Computed values

compound	case	theory	remark	harmonic wavenumber ν̃ of the highest-frequency guest mode in a rigid glass matrix [cm^-1]	2nd highest harmonic frequency of the guest (host atoms fixed) [cm^-1]	rigid-host harmonic frequency ω of guest mode 3 (in descending order of frequency) [cm^-1]	4th highest harmonic frequency from the guest-only partial Hessian [cm^-1]	5th highest harmonic frequency from the guest-only partial Hessian [cm^-1]	6th highest harmonic frequency from the guest-only partial Hessian [cm^-1]
densified a-SiO2	one NO molecule, at rest in the deepest energy well of a single cell, centered 2.82 Å from the closest atom of the undisturbed matrix, with a closest contact of 2.65 Å between N and O	r²SCAN+rVV10	the glass is a bond-switching model; the search can miss sites where the gas takes an electron or reacts	1980	210	160	140	120	90